DFT results

CCSD(T)-corrected RPA+rSE//r2SCAN+rVV10 gives H2O at the H-terminated 4H-SiC(0001) surface, one H atom per topmost Si (not dissociated, surface concentration 1.02E14 cm-2) (remark: not checked against measurements) an adsorption energy (negative if bound) of -0.08 eV.
r2SCAN+rVV10//rev-vdW-DF2 gives an adsorbate layer of CHC on Si-terminated RhSi(011) with the MnP structure (axes c > a > b) (slab cell with a surface area of 1.58 nm²) (remark: not checked against measurements; the surface itself rearranges; lies above a mixture of thinner and denser layers in rev-vdW-DF2) a mean formation energy per adsorbate (5.1 per nm², against CH4(g) and H2(g)) of 4.02 eV and a mean formation energy per adsorbate (7.6 per nm², against CH4(g) and H2(g)) of 4.21 eV.
DD-r2SCAN gives Va(O)-Al(Ga) in monoclinic InGaZnO4 (P2/m, monoclinic) (cation-ordered structure, O site coordinated by 1 Ga + 3 In (mean distance 2.15 Å), total magnetic moment 0 μB for q = +2 and 1 μB for q = +1) (remark: one charge is never the lowest (negative U); the pair isn't bound at some charges) a mass-weighted displacement ΔQ between the charge states (+2/+1) of 3.65 amu^½ Å and a largest displacement of an atom between the charge states (+2/+1) of 0.18 Å.
RPBE + harmonic transition-state theory on rescaled r2SCAN geometries and vibrations predicts that P(i) migration in cubic Rh (Fm-3m, cubic) (remark: not checked against measurements; the small cell strains the saddle, raising its energy; most of the impurity would be trapped at vacancies, so a measured diffusivity would be lower) has a log10 of the diffusivity in m²/s (100 °C) of -33.2, a log10 of the diffusivity in m²/s (400 °C) of -21.1, a log10 of the diffusivity in m²/s (800 °C) of -15.5, an activation energy of diffusion (Arrhenius slope at 400 °C) of 2.00 eV and a log10 of the diffusion prefactor D0 in m²/s (400 °C) of -6.1.
RPBE gives N at the coincidence interface of Rh(111) with N-terminated TiN(111) (one solute atom per 1.00 nm², matched at 16:13 surface cells, rotated by 13.9°, TiN strained by -0.4% and -0.4%) (remark: the same calculation in r2SCAN missed its lab check; an idealized interface, with no sites tried inside the TiN) a Rice-Wang change in the work of separation per solute atom (negative if embrittling) (solute on the TiN fracture surface) of -1.08 eV.
rev-vdW-DF2//r2SCAN+rVV10 predicts that AlCl3 on α-cristobalite SiO2(101) with 4.9 single silanols per nm² (not dissociated, surface concentration 0.61E14 cm-2) (remark: the same calculation in r2SCAN+rVV10 missed its lab check) has an adsorption energy (against half a free Al2Cl6 molecule) of -0.89 eV.
ωB97M-V//r2SCAN+rVV10 predicts that HCl adsorbed on hydroxylated monoclinic HfO2(-111), with 2.3 terminal OH and 2.3 bridging OH per nm² (coverage 0.76 per nm², intact) (remark: not checked against measurements; at best metastable, as a reacted form is lower in r2SCAN+rVV10) has an adsorption energy (negative if bound) of -0.59 eV.
PW6B95-D3(BJ)//ωB97X-D3(BJ) predicts that the gas-phase protolysis NbCl5 + N2H4 → Nb(NH2NH)Cl4 + HCl (remark: the same calculation in ωB97M-V missed its lab check on activation energies) has a transition-state enthalpy at 298 K (relative to the separated reactants, singlet path, step 1 of 2) of -19.7 kJ/mol.
PBE0-D3(BJ)//ωB97X-D3(BJ) gives the gas-phase ion-pair formation e⁻ + Si(OH)3(OEt) → Si(OH)2(OEt)⁺ + OH⁻ + e⁻ (remark: not checked against measurements) a thermochemical threshold energy at 0 K of 10.50 eV.
optB88-vdW//rev-vdW-DF2 predicts that Hacac adsorbed on Si-terminated IrSi(011) (axes b < a < c) (Hacac: acetylacetone (enol)) (remark: the same calculation in rev-vdW-DF2 missed its lab check) has an adsorption energy (negative if bound) of -1.70 eV and a formation energy (against CH4(g), H2O(g) and H2(g)) of 3.52 eV.
PBEsol on HSE06 geometries predicts that the model's only Al atom bonded to six O in the amorphous Al2O3 in a stack of amorphous Al2O3 on an amorphous SiO2 substrate (remark: atoms' shifts narrowly missed their lab check; one small model of the interface; the frozen core made Al's shifts 12% off in test molecules) has an initial-state Al 2p binding-energy shift (relative to the mean line inside the amorphous Al2O3) of 0.44 eV.
RPBE//r2SCAN+rVV10 gives the removal of one surface atom as CF2(g) on F-adsorbed diamond(100) (θ = 15.8 F/nm², clean starting surface: 2×1, symmetric dimers) (1.01 nm² slab cell) (remark: not checked against measurements; an upper bound; r2SCAN+rVV10's magnetism here may be an artefact) a removal energy (at the easiest site found, with any ligands taken from the surface) of 6.13 eV.
r2SCAN meta-GGA gives a Ga atom (bonded to 5 O; 3.84 Å from the defect) at an O vacancy (charge +2; the missing O was bonded to 4 In; nearest metals In at 2.1 Å, In at 2.5 Å, In at 2.6 Å, In at 2.7 Å and Zn at 3.6 Å) in amorphous In-Ga-Zn-O (In:Ga:Zn = 2:1:1) (remark: such values missed their lab check; a learned potential made the glass) a quadrupole coupling C_Q of ⁷¹Ga of -13.0 MHz and a field-gradient asymmetry η of 0.51.
HSE06 hybrid DFT gives Au on Si's site next to C on Si's site in diamond cubic Si (Fd-3m) (charge 0, spin 1/2, about Cs symmetry, nucleus: Si with 3 Si at 2.34 to 2.40 Å and 1 Au at 2.47 Å, 3.75 Å from the atom with the most spin, mean of 2 alike) a net spin on the atom (in its Voronoi cell) of 0.062 electrons, a net s spin on the atom (in its PAW sphere) of 0.004 electrons, a net p spin on the atom (in its PAW sphere) of 0.019 electrons and a net d spin on the atom (in its PAW sphere) of 0.002 electrons.
scalar-relativistic r2SCAN predicts that an isolated pair of neutral Tc and Bi atoms (lowest electronic state found) has an energy of the next electron configuration found above the lowest (2 Å apart) of 0.13 eV, an energy of the next electron configuration found above the lowest (2.2 Å apart) of 0.11 eV and an energy of the next electron configuration found above the lowest (2.4 Å apart) of 0.22 eV.
PBEsol ΔSCF on r2SCAN+rVV10 geometries gives a C atom (in C3H7ClSi; bonded to 3 H and C) of reacted Si(nPr)Cl3 (split into C3H7ClSi (on O and Ru) and 2 × Cl (on Ru)) on (2×2)-O/Ru(0001) (0.25 ML, hcp hollow) (adsorption density 0.99 nm⁻²) (remark: not checked against measurements; other products may be lower; the hole is probably overscreened in this small cell; a charge-transfer final state, so the main line may lie higher) a core-level C 1s binding-energy shift (relative to C bonded to 3 H and C in gaseous Si(nPr)Cl3, after adding the adsorbate-free surface's work function) of -0.77 eV.